Calculated properties

At the hybrid DFT (HSE06) level, Sn2Bi2Te2S3 in Cm (remark: doubtful: it includes the strain energy of another functional's geometry) shows an energy of mixing from Sn2Bi2Te5 and Sn2Bi2S5 in the Cm structure of 32.01 meV/atom.

According to DFT (PBEsol), Sn2Bi2Te4S in Cm (remark: doubtful: the cell and its end members may not have kept one structure) has an energy of mixing from Sn2Bi2Te5 and Sn2Bi2S5 in the Cm structure of 27.30 meV/atom.